First-principles data

Br6 Cl1 Nb3 S1 (P3m1, trigonal)
functional: r2SCAN+rVV10
hull distance: 7 meV atom⁻¹
cohesion energy: 4.31 eV per atom
ρ: 5.02 g/cm3

Fe1 Mg1 O7 P2 (P-1, triclinic)
functional: r2SCAN+U
electric field gradient V_zz at Mg: -1.56 ×10²¹ V/m²
asymmetry parameter of the electric field gradient at Mg: 0.97
magnitude of the Mg quadrupole coupling constant: 7.52 MHz
Mg NQR frequency ν_NQR (highest line): 2.00 MHz
electric field gradient V_zz at Fe: 11.7 ×10²¹ V/m²
asymmetry parameter of the electric field gradient at Fe: 0.65

C₁₂H₁₂CdCl₂N₂ (C2/c, monoclinic)
functional: r2SCAN+rVV10
volume per atom: 10.7 Å³ per atom

F5 O1 Sn2 (C2/m, monoclinic)
functional: r2SCAN + spin-orbit coupling
magnitude of the valence-band spin splitting: 0.00 meV
spin-splitting parameter α of the valence band: 0.00 eV Å
conduction-band spin splitting Δ_c: 0.00 meV
k-linear conduction-band spin-splitting coefficient: 0.00 eV Å

Ag1 Ba2 In4 Pt3 (P-4m2, tetragonal)
functional: r²SCAN
interband imaginary permittivity ε″ at 0.5 eV: 69
interband imaginary permittivity ε″ at 0.75 eV: 44
interband imaginary permittivity ε″ at 1 eV: 28
interband imaginary permittivity ε″ at 1.25 eV: 26
interband imaginary permittivity ε″ at 1.5 eV: 23
interband imaginary permittivity ε″ at 2 eV: 15

CuSn4 (P4/mmm)
functional: r²SCAN
R(450 nm): 85 %
R(550 nm): 87 %
R(633 nm): 87 %
R(650 nm): 87 %

NdZn2 (Imma)
functional: r²SCAN
remark: metallic, and in good metals electrons carry most of the heat
Pugh's ratio B/G: 2.27
longitudinal sound velocity: 3.58 km s⁻¹
transverse sound velocity: 1.88 km s⁻¹
average sound velocity: 2.11 km s⁻¹
Θ_D: 227 K
κ_L,min: 0.53 W/mK

Cs2 H1 Sb1 (Pnma, orthorhombic)
functional: r2SCAN+rVV10 shifted to the HSE06 gap
refractive index at 589 nm for light polarized along a: 2.37
refractive index n along [010] at λ = 589 nm: 2.49
c-axis refractive index at 589 nm: 2.33

Ag1 Mo1 O5 Tl1 (C2/c, monoclinic)
functional: r²SCAN
average electron effective mass: 1.10 m₀

Cs2 Np1 O12 Ta3 (R-3m, rhombohedral)
functional: r²SCAN
hull distance: 12 meV atom⁻¹
cohesion energy: 6.43 eV per atom
ρ: 6.90 g/cm3
SOC-corrected formation energy: -2.918 eV per atom

C16H17ClN4OS (P-1)
functional: r2SCAN+rVV10
hull distance: 247 meV atom⁻¹
cohesion energy: 4.82 eV per atom
ρ: 1.41 g/cm3

CaIrZnAl (Amm2)
functional: r²SCAN
R(450 nm): 53 %
R(550 nm): 57 %
R(633 nm): 57 %
R(650 nm): 58 %

Ni1 Rh2 Y1 (R-3m, rhombohedral)
functional: r²SCAN
4d orbital population per Y atom (occupied states): 2.0
yttrium 4d band centre (filled states only, Fermi level at zero): -2.52 eV
3d orbital population per Ni atom (occupied states): 8.8
nickel 3d band centre (filled states only, Fermi level at zero): -1.75 eV
4d orbital population per Rh atom (occupied states): 8.3
rhodium 4d band centre (filled states only, Fermi level at zero): -2.71 eV

Ba2 Bi2 O7 (Imma, orthorhombic)
functional: r²SCAN
dE_g/dP: 32.8 meV/GPa
calculated volume deformation potential of the band gap a_V: -3.66 eV
calculated V(∂E_g^dir/∂V): -4.42 eV
bulk modulus (K): 112 GPa

Os1 Tm3 (Pnma, orthorhombic)
functional: r²SCAN
density of states at the Fermi energy: 0.61 per eV per atom

TiRuO4 (Cmmm)
functional: r²SCAN
σ_abs/V for a small spherical nanoparticle in water at λ = 400–700 nm: 9.4 μm²/μm³
σ_abs/V for a small spherical nanoparticle in water at λ = 700–1350 nm: 3.5 μm²/μm³